Simulation summary

aqueous cleavage of the Si-O bond of Si(OH)3-OC2H5 (a cluster model of deposited SiO2) by acid hydrolysis with H3O⁺, with 3 extra explicit water molecules and 1 M etchant, via an associative route
functional: LC-ωPBE-D3(BJ)/SMD//B3LYP-D4
remark: this method missed its lab check; the change with temperature is unreliable; probably too high, as the hydronium must stay beside the bond
log10 of the Eyring rate constant per bond (s⁻¹) at 80 °C and 1 M etchant: 0.7
log10 of the Eyring rate constant per bond (s⁻¹) at 160 °C and 1 M etchant: 1.0

splitting of the silicon model compound SiH(SiH3)2-SiH3 at the Si-Si bond by H3PO4 in water, 3 extra explicit H2O, [etchant] = 1 M, direct route, no adduct
functional: r2SCAN-D4/SMD//B3LYP-D4
remark: this method missed its lab check; the change with temperature is unreliable
log10 of the Eyring rate constant per bond (s⁻¹) at 80 °C and 1 M etchant: -10.3
log10 of the Eyring rate constant per bond (s⁻¹) at 160 °C and 1 M etchant: -7.9

the aqueous cleavage of the Si-O bond of SiF-O at a corner of the cage Si4O6, whose other corners bear H (a cluster model of SiO2) by F⁻, 3 further explicit waters, etchant at 1 mol/L, associative path
functional: r2SCAN-D4/SMD//B3LYP-D4
remark: this method missed its lab check; the change with temperature is unreliable; rough, as its top isn't a saddle
log10 of the Eyring rate constant per bond (s⁻¹) at 80 °C and 1 M etchant: 5.4

aqueous cleavage of the Sb-O bond of Sb(OH)2-OSb(OH)2 (a cluster model of the native oxide of a III-V compound of Sb) by water, +3 explicit H2O, pure H2O, associative
functional: PBE0-D3(BJ)/SMD//B3LYP-D4
remark: this method missed its lab check; the change with temperature is unreliable
log10 of the pseudo-first-order Eyring rate constant per bond in s⁻¹ at 80 °C in pure water: 2.0
log10 of the pseudo-first-order Eyring rate constant per bond in s⁻¹ at 160 °C in pure water: 2.2

Si–O bond scission by aqueous HF in the presence of H3O⁺ for the SiH(OSiH3)2–OSiH3 cluster model of hydrogen silsesquioxane (HSQ), with 3 extra water molecules treated explicitly, 1 mol L⁻¹ preassembled etchant, via an associative pathway
functional: ωB97M-V/C-PCM//B3LYP-D4
remark: this method missed its lab check; the change with temperature is unreliable
log10(k_Eyring/s⁻¹) per bond at 80 °C with 1 mol/L pre-associated etchant: -1.4

Si–N bond cleavage in the silicon nitride cluster model Si(NH2)2(OH)-NHSiH3 by HF with acetic acid in aqueous solution, with 3 extra water molecules treated explicitly, 1 mol L⁻¹ preassembled etchant, via an associative pathway
functional: PBE0-D3(BJ)/SMD//B3LYP-D4
remark: this method missed its lab check; the change with temperature is unreliable; probably overstates the barrier, as another protonated group would leave first; a lower path may exist; ωB97M-V's Si-N barriers are far below those from measured etch rates
log10(k_Eyring/s⁻¹) per bond at 80 °C with 1 mol/L pre-associated etchant: 3.6

aqueous cleavage of the Si-O bond of Si(OSiH3)F2-OSiH3 (a cluster model of SiO2) by water (helped by acetic acid), with 3 extra explicit water molecules and 1 M etchant, via an associative route
functional: LC-ωPBE-D3(BJ)/SMD//B3LYP-D4
remark: this method missed its lab check; the change with temperature is unreliable
log10 of the Eyring rate constant per bond (s⁻¹) at 80 °C and 1 M etchant: 4.4

Si-Si scission by HF2⁻(aq) (Si model cluster: Si(OH)F2-SiH3), with 3 extra explicit water molecules and 1 M etchant, via an associative route
functional: ωB97M-V/C-PCM//B3LYP-D4
remark: this method missed its lab check; the change with temperature is unreliable
log10 of the Eyring rate constant per bond (s⁻¹) at 80 °C and 1 M etchant: 3.4

B–F bond rupture in [BF3-F]⁻ on reaction with OH⁻ under aqueous conditions, 3 extra explicit H2O, [etchant] = 1 M, direct route, no adduct
functional: PBE0-D3(BJ)/SMD//B3LYP-D4
remark: this method missed its lab check; the change with temperature is unreliable; continuum solvation is poor at so high a charge
log10 of the Eyring rate constant per bond (s⁻¹) at 80 °C and 1 M etchant: -17.9

oxidation of the Si–H bond in the silicon cluster model SiH(SiH3)2–H by aqueous H2O2, 3 more waters included explicitly, 1 mol dm⁻³ etchant, oxidation proceeds stepwise
functional: ωB97M-V/C-PCM//B3LYP-D4
remark: this method missed its lab check; the change with temperature is unreliable
log10 of the Eyring rate constant per bond (s⁻¹) at 80 °C and 1 M etchant: -10.5

the aqueous cleavage of the Ta-N bond of TaO(OH)2-NHTaO(OH)2 (a cluster model of the oxidised surface of a nitride of Ta) by HF, 3 further explicit waters, etchant at 1 mol/L, a path on which the metal first binds the new group
functional: PBE0-D3(BJ)/SMD//B3LYP-D4
remark: this method missed its lab check; the change with temperature is unreliable; B3LYP-D4 and ωB97M-V disagree, so the saddle may be misplaced; a lower path may exist; the metal has fewer neighbors than in many solids, so may react far more easily than its film; the metal may hold too few waters; ωB97M-V's barriers on metals are below measured ones; forms with a further bridge, which can be much lower, were left out
log10 of the Eyring rate constant per bond (s⁻¹) at 80 °C and 1 M etchant: -6.1

the aqueous cleavage of the Si-Br bond of SiH3-Br by water, 3 further explicit waters, in pure water, associative path
functional: ωB97M-V/C-PCM//B3LYP-D4
remark: this method missed its lab check; the change with temperature is unreliable; rough, as its top isn't a saddle
log10 of the pseudo-first-order Eyring rate constant per bond in s⁻¹ at 80 °C in pure water: 8.3
log10 of the pseudo-first-order Eyring rate constant per bond in s⁻¹ at 160 °C in pure water: 8.2

Ge–O bond cleavage in Ge(OH)F2-OGe(OH)3 (a cluster model of GeO2) by F⁻ in aqueous solution, with 3 extra explicit water molecules and 1 M etchant, via an associative route
functional: ωB97M-V/C-PCM//B3LYP-D4
remark: this method missed its lab check; the change with temperature is unreliable
log10 of the Eyring rate constant per bond (s⁻¹) at 80 °C and 1 M etchant: 8.2

the aqueous cleavage of the Si-O bond of Si(CH3)3-OSi(OH)3 (a cluster model of a silylated oxide or low-k film) by water (helped by acetic acid), 3 further explicit waters, etchant at 1 mol/L, direct path with no adduct
functional: r2SCAN-D4/SMD//B3LYP-D4
remark: this method missed its lab check; the change with temperature is unreliable
log10 of the Eyring rate constant per bond (s⁻¹) at 80 °C and 1 M etchant: -1.4

silicon nitride wet-etch step in which aqueous HF with H3PO4 breaks the Si-N bond of the model cluster Si(OH)3-N(SiH3)2, with 3 extra water molecules treated explicitly, 1 mol L⁻¹ preassembled etchant, via an associative pathway
functional: PBE0-D3(BJ)/SMD//B3LYP-D4
remark: this method missed its lab check; the change with temperature is unreliable; ωB97M-V's Si-N barriers are far below those from measured etch rates
log10(k_Eyring/s⁻¹) per bond at 80 °C with 1 mol/L pre-associated etchant: 2.5
log10(k_Eyring/s⁻¹) per bond at 160 °C with 1 mol/L pre-associated etchant: 2.3

Si-N cleavage reaction in silicon nitride wet etching by aqueous NH2O⁻ (model cluster Si(OH)3-NH2), with 3 extra explicit water molecules and 1 M etchant, via an associative route
functional: DLPNO-CCSD(T)/CBS//B3LYP-D4 plus ωB97M-V/SMD solvation
remark: this method missed its lab check; the change with temperature is unreliable; ωB97M-V's Si-N barriers are far below those from measured etch rates
log10 of the Eyring rate constant per bond (s⁻¹) at 80 °C and 1 M etchant: 6.1

aqueous oxidation of the Si-Si bond of SiH2-Si on an edge of a ten-atom cage cut from silicon and capped with H, as on a (100) face (a cluster model of silicon) by peracetic acid, single-step oxidation in 1 M etchant, 3 extra water molecules treated explicitly
functional: r2SCAN-D4/SMD//B3LYP-D4
remark: this method missed its lab check; the change with temperature is unreliable
log10 of the Eyring rate constant per bond (s⁻¹) at 80 °C and 1 M etchant: 0.1

the aqueous cleavage of the Ge-Si bond of GeH2(OH)-SiH3 (a cluster model of SiGe) by F⁻, 3 further explicit waters, etchant at 1 mol/L, associative path
functional: r2SCAN-D4/SMD//B3LYP-D4
remark: this method missed its lab check; the change with temperature is unreliable; ωB97M-V's barriers for Ge and SiGe are far above those from measured etch rates
log10 of the Eyring rate constant per bond (s⁻¹) at 80 °C and 1 M etchant: -8.3

wet-etch step in which aqueous OH⁻ breaks the Si-H bond of the silicon model cluster SiH(SiH3)2-H, 1 further explicit water, etchant at 1 mol/L, associative path
functional: DLPNO-CCSD(T)/CBS//B3LYP-D4 plus ωB97M-V/SMD solvation
remark: this method missed its lab check; the change with temperature is unreliable; with so few waters the separated reactants lie too high, so the etchant seems too reactive
log10 of the Eyring rate constant per bond (s⁻¹) at 80 °C and 1 M etchant: 4.2

aqueous cleavage of the Si-O bond of Si(OH)-O at a corner of the prism Si6O9, on the edge between its two triangles, whose other corners bear H (a cluster model of SiO2) by F⁻, with 3 extra explicit water molecules and 1 M etchant, via an associative route
functional: LC-ωPBE-D3(BJ)/SMD//B3LYP-D4
remark: this method missed its lab check; the change with temperature is unreliable
log10 of the Eyring rate constant per bond (s⁻¹) at 80 °C and 1 M etchant: 0.5

Ti–O hydrolysis (cluster: TiF3-OTi(OH)3, model for: TiO2, reagent and solvent: water), hydrolysis pathway, in pure water, 3 extra water molecules treated explicitly
functional: LC-ωPBE-D3(BJ)/SMD//B3LYP-D4
remark: this method missed its lab check; the change with temperature is unreliable; the metal has fewer neighbors than in many solids, so may react far more easily than its film; the metal may hold too few waters; ωB97M-V's barriers on metals are below measured ones; forms with a further bridge, which can be much lower, were left out
log10 of the pseudo-first-order Eyring rate constant per bond in s⁻¹ at 80 °C in pure water: 4.9
log10 of the pseudo-first-order Eyring rate constant per bond in s⁻¹ at 160 °C in pure water: 6.2

Al–Sb hydrolysis (cluster: Al(OH)2(H2O)-SbH2, model for: AlSb, reagent and solvent: water), hydrolysis pathway, in pure water, 3 extra water molecules treated explicitly
functional: r2SCAN-D4/SMD//B3LYP-D4
remark: this method missed its lab check; the change with temperature is unreliable; the metal has fewer neighbors than in many solids, so may react far more easily than its film; the metal may hold too few waters; ωB97M-V's barriers on metals are below measured ones
log10 of the pseudo-first-order Eyring rate constant per bond in s⁻¹ at 80 °C in pure water: 9.5
log10 of the pseudo-first-order Eyring rate constant per bond in s⁻¹ at 160 °C in pure water: 9.7

W-O bond breaking by OH⁻(aq) in WO3 modeled as a WO2(OH)-OWO2OH cluster, no further explicit waters, etchant at 1 mol/L, hydrolysis
functional: r2SCAN-D4/SMD//B3LYP-D4
remark: this method missed its lab check; the change with temperature is unreliable; the metal has fewer neighbors than in many solids, so may react far more easily than its film; the metal may hold too few waters; with so few waters the separated reactants lie too high, so the etchant seems too reactive; ωB97M-V's barriers on metals are below measured ones; forms with a further bridge, which can be much lower, were left out
log10 of the Eyring rate constant per bond (s⁻¹) at 80 °C and 1 M etchant: 10.0

hydrolytic Si–N scission mediated by aqueous HF in a Si(NH2)2(OH)-NHSiH3 cluster representing silicon nitride, with 3 extra explicit water molecules and 1 M etchant, via an associative route
functional: r2SCAN-D4/SMD//B3LYP-D4
remark: this method missed its lab check; the change with temperature is unreliable; probably overstates the barrier, as another protonated group would leave first; ωB97M-V's Si-N barriers are far below those from measured etch rates
log10 of the Eyring rate constant per bond (s⁻¹) at 80 °C and 1 M etchant: 5.7

the aqueous cleavage of the Ge-Ge bond of Ge(OH)3-GeH3 (a cluster model of germanium) by water, 3 further explicit waters, in pure water, associative path
functional: r2SCAN-D4/SMD//B3LYP-D4
remark: this method missed its lab check; the change with temperature is unreliable; ωB97M-V's barriers for Ge and SiGe are far above those from measured etch rates
log10 of the pseudo-first-order Eyring rate constant per bond in s⁻¹ at 80 °C in pure water: -9.8
log10 of the pseudo-first-order Eyring rate constant per bond in s⁻¹ at 160 °C in pure water: -7.3

aqueous-phase Ge–Ge cleavage reaction of GeH2(GeH3)-GeH3 (a cluster model for Ge) with H3PO4, 3 extra explicit H2O, [etchant] = 1 M, direct route, no adduct
functional: PBE0-D3(BJ)/SMD//B3LYP-D4
remark: this method missed its lab check; the change with temperature is unreliable; ωB97M-V's barriers for Ge and SiGe are far above those from measured etch rates
log10 of the Eyring rate constant per bond (s⁻¹) at 80 °C and 1 M etchant: -13.6
log10 of the Eyring rate constant per bond (s⁻¹) at 160 °C and 1 M etchant: -10.5

aqueous cleavage of the Hf-O bond of Hf(OH)3-OAl(OH)2(H2O) (a cluster model of doped or mixed HfO2) by acid hydrolysis with H3O⁺, explicit solvation by 3 extra waters, 1 molar etchant, hydrolytic mechanism
functional: LC-ωPBE-D3(BJ)/SMD//B3LYP-D4
remark: this method missed its lab check; the change with temperature is unreliable; the metal has fewer neighbors than in many solids, so may react far more easily than its film; the metal may hold too few waters; ωB97M-V's barriers on metals are below measured ones; forms with a further bridge, which can be much lower, were left out
log10 of the Eyring rate constant per bond (s⁻¹) at 80 °C and 1 M etchant: 5.5
log10 of the Eyring rate constant per bond (s⁻¹) at 160 °C and 1 M etchant: 6.7

the aqueous cleavage of the Si-O bond of Si(CH=CH2)(OH)2-OSiH3 (a cluster model of a low-k film or a silane's monolayer) by F⁻, 3 further explicit waters, etchant at 1 mol/L, associative path
functional: DLPNO-CCSD(T)/CBS//B3LYP-D4 plus ωB97M-V/SMD solvation
remark: this method missed its lab check; the change with temperature is unreliable
log10 of the Eyring rate constant per bond (s⁻¹) at 80 °C and 1 M etchant: 1.7

the aqueous cleavage of the Si-H bond of Si(NH2)3-H (a cluster model of hydrogen-rich nitride or polysilazane) by water, 3 further explicit waters, in pure water, associative path
functional: ωB97M-V/C-PCM//B3LYP-D4
remark: this method missed its lab check; the change with temperature is unreliable; probably overstates the barrier, as another protonated group would leave first
log10 of the pseudo-first-order Eyring rate constant per bond in s⁻¹ at 80 °C in pure water: 0.1
log10 of the pseudo-first-order Eyring rate constant per bond in s⁻¹ at 160 °C in pure water: 1.3

the aqueous cleavage of the Si-H bond of Si(SiH3)F2-H (a cluster model of silicon) by HF, 3 further explicit waters, etchant at 1 mol/L, associative path
functional: ωB97M-V/C-PCM//B3LYP-D4
remark: this method missed its lab check; the change with temperature is unreliable
log10 of the Eyring rate constant per bond (s⁻¹) at 80 °C and 1 M etchant: 3.0

the aqueous cleavage of the Si-Si bond of SiH3-SiH3 (a cluster model of silicon) by HF2⁻ with NH4⁺, 3 further explicit waters, etchant at 1 mol/L, its parts already together, associative path
functional: PBE0-D3(BJ)/SMD//B3LYP-D4
remark: this method missed its lab check; the change with temperature is unreliable
log10(k_Eyring/s⁻¹) per bond at 80 °C with 1 mol/L pre-associated etchant: -3.7

the aqueous cleavage of the Si-Cl bond of Si(SiH3)3-Cl (a cluster model of silicon after a halogen's etch) by H3PO4, 3 further explicit waters, etchant at 1 mol/L, associative path
functional: r2SCAN-D4/SMD//B3LYP-D4
remark: this method missed its lab check; the change with temperature is unreliable; rough, as its top isn't a saddle
log10 of the Eyring rate constant per bond (s⁻¹) at 80 °C and 1 M etchant: 0.8
log10 of the Eyring rate constant per bond (s⁻¹) at 160 °C and 1 M etchant: 1.2